Computed values

- first intermediate in the aqueous oxidation of the Si-H bond of SiH(GeH3)(OH)-H (a cluster model of SiGe) by peracetic acid, 3 further explicit waters, etchant at 1 mol/L, multistep oxidation; at this point: adduct: B3LYP-D4/C-PCM Si–H distance to the leaving group 1.490 Å
- first intermediate in the aqueous oxidation of the Si-H bond of SiF3-H by H2O2 with NH3, 3 further explicit waters, etchant at 1 mol/L, its parts already together, multistep oxidation; at this point: adduct: B3LYP-D4/C-PCM Si–H distance to the leaving group 1.474 Å, new Si–O bond length 1.719 Å, ∠(new bond, bond to LG) 123 deg
- the second transition state in the aqueous cleavage of the Si-H bond of SiH(GeH3)2-H (a cluster model of SiGe) by F⁻ with NH4⁺, 3 further explicit waters, etchant at 1 mol/L, its parts already together, associative path; at this point: Si-H breaks and H transfer: B3LYP-D4/C-PCM Si–H distance to the leaving group 1.935 Å, imaginary frequency magnitude 566 cm^-1
- SiH(N(CH₃)₂)3(g) + GeH₄(g) → SiH₂(N(CH₃)₂)2(g) + GeH₃N(CH₃)₂(g): ωB97X-D3(BJ) length of the newly formed Si–H bond in the first product 1.49 Å, Mayer's bond order for the new silicon-hydrogen bond in the first-listed product 0.94, net atomic charge of Si in the first product by Hirshfeld partitioning 0.38 e, length of the newly formed Ge–N bond in the second product 1.84 Å, Mayer bond order between the newly bonded Ge and N atoms in the second product 1.00, Hirshfeld atomic charge of Ge in the second reaction product 0.33 e
- transition state of the gas-phase ligand exchange SiH2I2 + Si(CH3)3(N(CH3)2) → SiHI2N(CH3)2 + SiH(CH3)3, on the singlet potential energy surface: ωB97X-D3(BJ) incipient Si–H bond distance 1.65 Å, BO_Mayer(Si–H) of the forming bond 0.50
- gas-phase insertion TS for SiHCl₃ + GeH₂ → GeH₃SiCl₃, on the singlet potential energy surface: ωB97X-D3(BJ) length of the Si-H bond being cleaved 1.65 Å, order of the breaking silicon-hydrogen bond from Mayer analysis 0.51, incipient Si–Ge bond distance 2.43 Å, BO_Mayer(Si–Ge) of the forming bond 0.77, incipient Ge–H bond distance 1.78 Å, BO_Mayer(Ge–H) of the forming bond 0.43